DFT results

| crystal | symmetry | theory | shortest Ni–Ni distance [Å] | shortest Ni–Ag bond length [Å] | shortest Ca–Ni bond length [Å] |
|---|---|---|---|---|---|
| cubic AgNi4Ca | F-43m, cubic | r2SCAN | 2.44 | 2.87 | 2.88 |